Computed values

crystal  system  method  remark  minimum Ti–O bond length [Å]  maximum bond distance r$_{max}$(Ti–O) [Å]  d(Ti–O_ads) [Å]
hydroxylated anatase TiO2(001), with 4.7 terminal OH per nm²  surface Ti atom (bonded to 4 O, and to O of the adsorbate; 1.5 Å below the adsorbate-free surface's top heavy atom) beside reacted butanal (turned into C4H9O2 (with OH from the slab, on Ti)), coverage 0.78 per nm²  r2SCAN+rVV10  the real surface's full reconstruction is left out; other products may be lower  1.77  2.03  1.83